First-principles data

PBE+U run on Gd2Ge3Pd9 (space group No. 15) finished: lattice parameter along the a axis = 13.54 Å, lattice constant b = 7.797 Å, cell length c = 10.14 Å, angle between the a and c axes of the conventional cell = 116.3 degrees
DFT (PBEsol) run on Hf4S3SeTe4, ultrathin sheet, in-plane εxx = εyy = -2% finished: density of electronic states g(E) within roughly 0.2 eV on either side of the Fermi level = 0.248 states/eV per atom, energy difference ΔE with respect to the unstrained lattice = 7.190 meV per atom, average in-plane stress (tensile positive) = -1.146 N/m
DFT (PBE) run on Tl2TiF6 (space group P-3m1) finished: bulk modulus = 23 GPa
DFT (PBE) run on FeSbV (space group No. 216), using the NbFeSb cell parameters finished: mean nearest-neighbour distance = 2.580 Å, mean distance between the vanadium site and the 4 closest atoms = 2.580 Å
GFN1-xTB (tight binding) run on SSe7Ti2W2 (space group No. 6) finished: bulk modulus = 52 GPa
WC run on AlCoCu2 (space group No. 166) finished: calculated band-gap energy = 0.00 eV
GFN1-xTB (tight binding) run on C5Si4Sn (space group No. 156) finished: directionally averaged hole effective mass (harmonic mean) = 1.138 mₑ, isotropic shear modulus μ (Hill approximation) = 121.5 GPa, Young's modulus (Voigt–Reuss–Hill average) = 302.8 GPa, C11 = 398.5 GPa, C12 = 123.9 GPa
SevenNet-l3i5+D3(BJ) (machine-learned potential) run on CSn3O8 (space group R3m) finished: volume per atom = 23.0 Å^3/atom